DFT results

C16H6Cl2N4 (P2_1/c); r2SCAN+D4; CBM effective mass: 2.58 m_e
Rb2CsNbO4 (I-42m); PBEsol; CBM effective mass: 0.52 m_e
Ba2P2O7 (C2/m); r2SCAN; CBM effective mass: 0.55 m_e
Ag2ClI (P3m1); PBEsol; CBM effective mass: 0.20 m_e
Al2SSe2 (I4_1md), at 4 GPa; r2SCAN; CBM effective mass: 0.37 m_e
Pd3V2S8 (P-3m1); rVV10; CBM effective mass: 0.94 m_e
C4H8N12Se6 (P2_1/c); HSEsol+SOC (remark: doubtful: the gap is so narrow that the bands may be inverted); CBM effective mass: 0.91 m_e
CsCdInCl6 (P312); optPBE-vdW; CBM effective mass: 0.68 m_e
BaSrCdP2 (Cmc2_1), on the lattice of BaSrZnP2; PBEsol; CBM effective mass: 0.37 m_e
NaLiH2S2 (Pm); PBEsol; CBM effective mass: 0.48 m_e
Rb4HfO4 (I-42m); PBEsol; CBM effective mass: 0.54 m_e
CO2 (R-3c), at 2 GPa; r2SCAN+D3(BJ); CBM effective mass: 0.72 m_e
In4SiO8 (C2/m), at 12 GPa; WC; CBM effective mass: 0.18 m_e
C12H12N2Te2 (P-1), at 6 GPa; LDA; CBM effective mass: 0.64 m_e
MnI2 (C2/m), on the lattice of MnAt2; r2SCAN+D3(BJ); CBM effective mass: 0.95 m_e
Zn5SeTe4 (Cm), +1% uniaxial strain along [001]; r2SCAN; CBM effective mass: 0.11 m_e
C2F6Hg2O6S2 (P-1), at 3 GPa; HSE06+D3(BJ) (remark: doubtful); CBM effective mass: 4.76 m_e
RuO4 (C2/c); HSE06+D3; CBM effective mass: 2.35 m_e
PbAg2GeO4 (I222), at 8 GPa; SCAN; CBM effective mass: 0.72 m_e
Sr10N4SeS3 (P1), -1% biaxial strain in the (010) plane; r2SCAN; CBM effective mass: 0.31 m_e
C4H4TlI3N2 (P-1), +0.75% uniaxial strain along [010]; r2SCAN+D3(BJ) (remark: doubtful); CBM effective mass: 1.99 m_e
Be2SSe (I-42d), -3% biaxial strain in the (100) plane, other dimensions held; GLLB-SC (remark: doubtful); CBM effective mass: 0.35 m_e
HP1-SiS2, +3.6% shear strain between [010] and [100]; r2SCAN+rVV10; CBM effective mass: 0.65 m_e
RbMnCl3 (Pm-3m); MS1; CBM effective mass: 0.88 m_e